Ag4 Mo1 O4 in No. 216 by r²SCAN → net magnetic moment μ 0.00 Bohr magnetons per atom
Li1 Pd1 S1 in No. 67 by r²SCAN → net magnetic moment μ 0.00 Bohr magnetons per atom